Calculated properties

BaGe2As2 (P42mc), phosphorus on the arsenic site (P_As), with 12.5% phosphorus
functional: PBEsol+D3(BJ)
computed energy of the lowest unoccupied state relative to the highest occupied state: 0.113 eV

calcium indium silicide (Ca5InSi2) (Fmmm), neutral indium on the silicon site (In_Si), 32-atom supercell
functional: r2SCAN
remark: doubtful: the average over energy may be far from the value at the Fermi level itself, and can even change the other way
DOS within ~0.4 eV of EF: 0.585 states/eV per atom

GdCuO2 (R-3m), (11-20) surface, 5.4 Å film
functional: PBEsol
VBM depth below vacuum: 3.32 eV

1T-PdSe2 (P-3m1)
functional: HSE06
DOS within ~0.4 eV of EF: 0.297 states/eV per atom

intermetallic Sr2CaIr (Pnma)
functional: HSE03
DOS within ~0.4 eV of EF: 0.474 states/eV per atom

intermetallic Ba2Pd4CuSn3 (P-4m2)
functional: r2SCAN
lattice constant a: 4.660 Å
c-axis lattice parameter: 10.82 Å

copper metasilicate (CuSiO3) (Pmma), iron on the copper site (Fe_Cu), site fraction 1/8
functional: rVV10
remark: not the ground state; doubtful: the cell isn't fully relaxed
total magnetic moment per cell: 11 μB
largest local spin magnetic moment μ_spin: 3.613 μB

intermetallic CoPd, (0001)-oriented slab, approx. thickness: 8 Å, orientation: {111} (parent cubic basis), substitution: Ag for outermost Pd
functional: PBEsol
computed bandgap: 0.00 eV